First-principles data

zinc-blende GaP [F-43m], vacancy of P, charge -3, atom: P with 4 Ga at 2.32 to 2.42 Å, 3.9 Å from the defect
functional: r2SCAN ΔSCF
remark: such values missed their lab check, which had only other elements; metastable, as the same atoms form a lower defect; one k-point can split like atoms by about 0.3 eV
P 2p core-level shift relative to the perfect crystal: -1.11 eV
initial-state contribution to the P 2p core-level shift relative to the perfect crystal: -1.06 eV
final-state term of the P 2p CLS (referenced to the defect-free bulk): -0.05 eV

regular Si-Si bond with added H and Cl near the interface of Si4O5N2 on Si(001), 1.0 Å into the Si from interface 1
functional: HISS
remark: one site in one model; one charge is only metastable; the defect moves or rebonds away from this site; the same calculation in HSE06 missed its lab check
(0/-2) charge transition level above the Si VBM: 2.21 eV